BLYP run on Ti5Ir3 in P63/mcm, neutral N interstitial, 32-atom cell, from the pure elements (remark: doubtful: it includes the strain energy of another functional's geometry) finished: formation energy = -3.51 eV
HSE12s run on Ra2Si(111) surface in Fm-3m, #225, slab thickness = 9.3 Å (remark: doubtful: it includes the strain energy of another functional's geometry) finished: surface formation energy = 0.29 J/m^2